{"formula": "neutral complex [Pb(H₃SiO₄)₂(H₂O)₂] in water", "case": "distorted seesaw, singlet, ligand bound by 2 O, protonated at O ×6; ligand, in any protonation state: silicate", "xc": "ωB97M-V/SMD//B3LYP-D4 with no outer waters", "minimum Pb–O(ligand) Wiberg bond order": 0.42, "max. Wiberg bond order Pb···O (ligand)": 0.49, "smallest Wiberg bond order among the Pb–OH2 bonds": 0.13, "max. WBI(Pb–OH2)": 0.20}